WC predicts that CsPbBr3 [I4/mcm] has a calculated band gap of 1.72 eV.

r²SCAN gives bronze-phase titanium dioxide (-1% uniaxial strain along [100]) a calculated band gap of 3.18 eV. Experiment gives TiO2 (TiO2 (B), C2/m) a band gap of 3.0 eV (n-type).

HSE predicts that Au2AgCu2Sn2 [C2/m] has a calculated band gap of 0.00 eV.

revM06 gives monoclinic lanthanum gold oxide (LaAuO₂) [P2/c] a calculated band gap of 3.61 eV.